Fe5Ga (space group Cmmm), -0.8% biaxial strain parallel to (001); r2SCAN meta-GGA; volume per atom: 12.1 Å³ per atom
Sr2Mg2SiGe (space group P4mm); r2SCAN meta-GGA; volume per atom: 26.0 Å³ per atom
Mg3Pd6Ag2Au (space group C2/m); r2SCAN meta-GGA (remark: without LO-TO splitting); highest Γ-point phonon frequency: 241 1/cm
SrMoF6 (space group P312), +1.6% biaxial strain in (11-20), no Poisson relaxation; DFT (PBEsol) (remark: without LO-TO splitting); highest Γ-point phonon frequency: 600 1/cm
InGa4AlP6 (space group P3m1); GFN1-xTB (tight binding); volume per atom: 22.7 Å³ per atom
MgLi2SiTe4 (space group I-42m), +2% uniaxial strain along [100]; HSE06 hybrid DFT; theoretical E_gap: 2.23 eV
CuIrS2 (space group P2_1/m); r2SCAN+rVV10 (remark: doubtful); electron effective mass m*: 0.37 m₀
La3YAg4Te8 (space group P1); optB88-vdW (remark: doubtful: it includes the strain energy of another functional's geometry); enthalpy of formation: -0.99 eV atom⁻¹
BaAu2SiSe4 (space group I222); r2SCAN meta-GGA; enthalpy of formation: -0.87 eV atom⁻¹
GaAl2BAs4 (space group P3m1); PET-MAD-S 1.6 (machine-learned potential); lowest optical phonon frequency at Γ (imaginary shown as negative): 62.04 1/cm; κ_l,avg (300 K): 26.54 W/m-K; lattice thermal conductivity κ_⊥ (normal to c) at 300 K: 28.69 W/m-K; κ_L along the c axis at 300 K: 22.24 W/m-K; isotopically pure lattice thermal conductivity κ_pure at 300 K, averaged over x, y and z: 26.84 W/m-K
Sr2Si3Al5 (space group P-4m2); PET-MAD-S 1.6 (machine-learned potential); bulk modulus K: 65 GPa
SiSSe (space group C2/m), -1.5% biaxial strain parallel to (001); r2SCAN+D3(BJ); E_strain: 2.781 meV per atom; half-trace of the in-plane stress tensor (compression negative): -1.159 GPa